ordered Zr0.25Ti0.75Si0.75Ge0.25 in Pm, monoclinic, -0.8% biaxial strain in the (001) plane
functional: PET-OMat-S (machine-learned potential)
volume: 16 Å³/atom

ordered InP0.25As0.75 in P-43m, cubic, +0.8% uniaxial strain along [111]
functional: MS2
volume: 28 Å³/atom

cubic CaVO3
functional: DFT-PBE
volume: 11 Å³/atom

copper chromium telluride (CuCrTe2) in P-4m2, tetragonal, +2% uniaxial strain along [100]
functional: DFT (LDA)
volume: 26 Å³/atom

SnZnS2 in P-6m2
functional: DFT (LDA)
volume: 25 Å³/atom

BaPr2FeS5 in I4/mcm
functional: DFT-PBE
volume: 24 Å³/atom

Bi3Te2Se in P3m1, -3% uniaxial strain along [1-100]
functional: DFT (LDA)
volume: 31 Å³/atom

MnFeAl2Sn2 intermetallic in P-4m2, tetragonal
functional: AM05
volume: 17 Å³/atom